Computed values

Calculations on trigonal GaAl5N6 in P31m ((11-20)-plane biaxial strain: -1%) with PBE yield a mean atomic volume of 10.7 Å3/atom.
Calculations on Na3AsS4 in I-43m (on the lattice of Na3PS4) with GW (G₀W₀@PBE) yield a calculated energy gap of 3.03 eV.
With PBEsol, we obtain for orthorhombic CdCoO2 in Pmc21 (ferromagnetic configuration) a formation energy per atom of -0.77 eV/atom.
Calculations on tetragonal BaFe2ZrO6 in P4/mmm with PBEsol (remark: doubtful) yield a unit cell dimension c of 7.455 Å.